Q: What does transition-state theory on r2SCAN+rVV10 give for the reaction Si-H* + GaMe3 → Si-Me* + GaHMe2 (ligand's swap with surface hydrogen) on H-terminated Si(100)-(2×1) with one H per dimer atom (1.18 nm² cell) (remark: not checked against measurements)?
A: The log10 of the reaction rate per free site (s⁻¹) from the gas phase at 1 Torr and 100 °C is -9.7, the log10 of the reaction rate per free site (s⁻¹) from the gas phase at 1 Torr and 200 °C is -7.6, the log10 of the reaction rate per free site (s⁻¹) from the gas phase at 1 Torr and 300 °C is -6.3, the log10 of the reaction rate per free site (s⁻¹) from the gas phase at 1 Torr and 400 °C is -5.3, the log10(k_f/s⁻¹) at 100 °C starting from the adsorbed pre-reaction complex is -3.8 and the log10(k_f/s⁻¹) at 200 °C starting from the adsorbed pre-reaction complex is -0.6.

Task: estimate the transition-state theory on HSE06-D3(BJ)//r2SCAN+rVV10 with a CCSD(T) cluster correction result for the reaction O-Sn(NMe2)2(OH)* + H2O → O-Sn(NMe2)(OH)2* + HNMe2 (co-reactant's ligand exchange; following O-H* + Sn(NMe2)4 → O-Sn(NMe2)3* + HNMe2 and then O-Sn(NMe2)3* + H2O → O-Sn(NMe2)2(OH)* + HNMe2; the grafted Sn is bonded to one O of the surface) on α-cristobalite SiO2(101) with 4.9 single silanols per nm² (1.63 nm² cell) (remark: r2SCAN+rVV10 missed its lab check on barriers; the products lie above the transition state).
Answer: log10 of the reaction rate per free site (s⁻¹) from the gas phase at 1 Torr and 100 °C 4.1, log10 of the reaction rate per free site (s⁻¹) from the gas phase at 1 Torr and 200 °C 3.3, log10 of the reaction rate per free site (s⁻¹) from the gas phase at 1 Torr and 300 °C 2.7, log10 of the reaction rate per free site (s⁻¹) from the gas phase at 1 Torr and 400 °C 2.4, log10(k_f/s⁻¹) at 100 °C starting from the adsorbed pre-reaction complex 6.8 and log10(k_f/s⁻¹) at 200 °C starting from the adsorbed pre-reaction complex 7.9